compound	space group	case	functional	remark	Rh-rich equilibrium activation enthalpy of diffusion via V_Rh, with its most stable site as the zero of energy [eV]	activation energy for Al-vacancy-mediated diffusion at equilibrium under Rh-rich conditions, referenced to the most stable site [eV]	activation energy for Rh-vacancy-mediated diffusion at equilibrium under Al-rich conditions, referenced to the most stable site [eV]	Al-rich equilibrium activation enthalpy of diffusion via V_Al, with its most stable site as the zero of energy [eV]
RhAl	Pm-3m	Re solute, chemical-potential range limited by precipitation of the pure elements or by vacancies forming spontaneously, without other compounds as competing phases	r2SCAN	this method missed its lab check	6.49	4.02	4.71	9.37